DFT results

| Compound | Case | Method | Remark | Shortest bond length Ta-F [Å] | Longest bond length Ta-F [Å] | Shortest bond length Ta-Si (to the surface) [Å] | Longest bond length Ta-Si (to the surface) [Å] | Height above the adsorbate-free surface's top heavy atom [Å] |
|---|---|---|---|---|---|---|---|---|
| clean C54 TiSi2(001) surface | Ta atom (in F4Ta; bonded to 4 F, and to 2 Si of the surface) of reacted TaF5 (split into F4Ta (on Si and Ti) and F (on Ti)), surface coverage 0.64 nm⁻² | r2SCAN+rVV10 | the thin slab distorts; the surface is metastable, as it has a lower form; other products may be lower | 1.88 | 2.06 | 2.56 | 2.57 | 2.0 |